First-principles data

Compound & Space group & Theory & Result \\
\hline
Pb$_2$Se$_5$ & #1 & r2SCAN+rVV10 shifted to the HSE06 gap & refractive index at 589 nm (at 45° from b) 3.58; refractive index at 589 nm (at 15° from a) 4.63; refractive index at 589 nm (at 39° from c) 4.83 \\
AlMoO$_3$ & #11 & r2SCAN+U shifted to the HSE06 gap & refractive index at 589 nm (at 5° from a) 2.02; refractive index at 589 nm (nearly perpendicular to the ab plane) 2.07; refractive index at 589 nm (along b) 2.16 \\
CoO$_5$Sr$_2$Tl & #36 & r2SCAN+U shifted to the HSE06 gap & refractive index at 589 nm (along a) 2.29; refractive index at 589 nm (along b) 2.36; refractive index at 589 nm (along c) 2.25 \\
Cu(C3H4O3N)2·2H2O & P-1 & r2SCAN+rVV10 shifted to the HSE06 gap & refractive index at 589 nm (at 52° from a) 1.45; refractive index at 589 nm (at 30° from c) 1.65; refractive index at 589 nm (at 30° from b) 1.85 \\